Calculated properties

formula, symmetry, system, functional, remark, top zone-centre optical mode [cm^-1], measured
Mn-Ru-Bi compound MnRu₂Bi, "Fm3̄m, No. 225", -, HISS, without LO-TO splitting, 227, -
Ba3La, P-6m2, on the lattice of Ba3Sr, DFT-r2SCAN, without LO-TO splitting, 72, -
Ag-In-Au-Sn compound Ag₂InAuSn₂, "P4̄m2, No. 115", -, DFT-r2SCAN, without LO-TO splitting, 154, -
magnetite (ferroferric oxide), -, pressurized to 20 GPa, DFT-r2SCAN, without LO-TO splitting, 716, "Fe3O4 (magnetite, Fd-3m) at ambient pressure: highest zone-centre phonon = 668 cm⁻¹ (single crystal, A1g, highest of the Raman-active modes, polarized Raman)"
lead mercury tin sulfide (Pb₂HgSn₃S₆), "C2/m, No. 12", -, DFT-PBEsol, without LO-TO splitting, 269, -
BAlN₂, "R3m, No. 160", -, DFT-PBEsol, without LO-TO splitting, 1150, -
AsAt₃, "R3̄, No. 148", pressurized to 3 GPa, DFT (LDA), without LO-TO splitting, 194, -
calcium lanthanum titanium oxide (CaLaTi₂O₆), "R32, No. 155", -, DFT-PBEsol, without LO-TO splitting, 733, -
zirconium titanium magnesium selenide (Zr₃Ti₃MgSe₂), "P6̄2m, No. 189", -, SevenNet-0 (machine-learned potential), without LO-TO splitting, 319, -
Pd-Cd-Cu compound Pd₂Cd₅Cu, "Cmmm, No. 65", constrained to the Pd₂Cd₅Au lattice, PET-OMat-S (machine-learned potential), doubtful: it relaxed to a cell whose proportions differ from the given one's by over 8%; without LO-TO splitting, 164, -
Sr-Sn compound SrSn₅, "P6/mmm, No. 191", -, DFT-PBEsol, without LO-TO splitting, 152, -
Au₂HgSiS₂Se₂, "C2, No. 5", constrained to the Ag₂HgSiS₂Se₂ lattice, DFT-HSE06, without LO-TO splitting, 481, -
strontium lead selenide (SrPb₃Se₄), "Cmmm, No. 65", -, DFT-r2SCAN, without LO-TO splitting, 150, -
TiSi₂C₃, "P3m1, No. 156", -0.5% (101̄0) biaxial strain, DFT-r2SCAN, without LO-TO splitting, 844, -
Hf-Pt-Pd compound HfPtPd₂, "P4/mmm, No. 123", -, DFT-HSE06, without LO-TO splitting, 200, -
cesium potassium indium chloride (CsK₂InCl₄), "P2/m, No. 10", -, PET-OMAD-S (machine-learned potential), without LO-TO splitting, 152, -
sodium dysprosium sulfide (NaDyS₂), "R3̄m, No. 166", -, MACE-MPA-0 (machine-learned potential), without LO-TO splitting, 262, -
CsRbK₂Au₂Sb₂, "Pm, No. 6", -1.5% (001) biaxial strain, DFT-PBEsol, without LO-TO splitting, 181, -
Mn-Ga-In compound MnGa₂In₆, "P6̄2m, No. 189", -, DFT-r2SCAN, without LO-TO splitting, 160, -
LuBiV2O8, I-4, -, PET-OMat-S (machine-learned potential), without LO-TO splitting, 794, -
Rb2TlAsO4, Imm2, -, DFT-r2SCAN, without LO-TO splitting, 806, -
tantalum tungsten zirconium selenide (Ta₂WZrSe₈), "P3m1, No. 156", -, r²SCAN+rVV10, without LO-TO splitting, 296, -
barium lutetium oxide (Ba₂Lu₂O₅), "P4/mmm, No. 123", -1.5% (001) biaxial strain, DFT-PBEsol, without LO-TO splitting, 710, -
sodium vanadium hydride (Na₃VH₆), "R3̄, No. 148", constrained to the Na₃CrH₆ lattice, DFT-r2SCAN, "doubtful: the run may have ended in a false, metastable or unconverged electronic or spin state; without LO-TO splitting", 1708, -